| formula | symmetry | case | functional | remark | ΔH_f (E_F = E_VBM + E_g/2) [eV] | energetically most favorable charge state, Fermi level halfway between VBM and CBM [e] |
|---|---|---|---|---|---|---|
| GaInZnO4 | R3m | fluorine incorporated on the oxygen sublattice, Wyckoff site 3a, neighbours Ga: 1, Zn: 3, mean distance 1.98 Å, each chemical potential equal to the energy per atom of the pure element | r²SCAN with HSE06 band edges | not checked against measurements | -2.03 | 1 |